compound & space group & case & functional & remark & net magnetization [μB per atom] \\
\hline
intermetallic TiTaCo₆ & P4/mmm & - & LDA & - & 0.0 \\
Rb₃Fe₂O₄ (rubidium iron oxide) & Fdd2 & - & PBE+U & - & 1.0 \\
NaLiNi₄O₆ (sodium lithium nickel oxide) & P3̄m1 & - & revPBE & doubtful & 0.0 \\
intermetallic Fe₂Pt₃Ni₃ & Cmmm & P = 20 GPa & PBE & - & 1.2 \\
VCr₂N₃ (vanadium chromium nitride) & R32 & in the VW₂N₃ lattice & TPSS & - & 0.3 \\
YBaCuRuO5 & P4mm & +1.6% biaxial strain in the (001) plane, other dimensions held & PBEsol & doubtful & 0.1 \\
Ni2OF2 & P42/nmc & - & PBE+U & - & 0.0 \\
sodium iron trifluoride & Cmcm & +1.5% biaxial strain in (010), no Poisson relaxation & PBE & - & 0.8 \\
chromium trifluoride & R3̄c & under biaxial strain of +2.4% in the (0001) plane & PBEsol & - & 0.8 \\
intermetallic PdPt₂Ni & Pmmm & - & revPBE & - & 0.4 \\
Mn3S4 & Fd-3m & - & r2SCAN & not the ground state & 1.9 \\
Ba2RuTaO6 & Fm-3m & +3% uniaxial strain along [001] & PBE & - & 0.1 \\
FeNbS₄ (iron niobium sulfide) & P6̄m2 & - & r²SCAN+rVV10 & - & 0.3 \\
copper chromium disulfide & R3m & +3% biaxial strain in (0001), no Poisson relaxation & LAK & - & 0.8 \\
intermetallic FeCoPd & P3m1 & -2% [0001] uniaxial strain & PBEsol & - & 1.6 \\
Ta₃NbCr₂N₆ (tantalum niobium chromium nitride) & Pm & FM ordering & PBE & - & 0.2 \\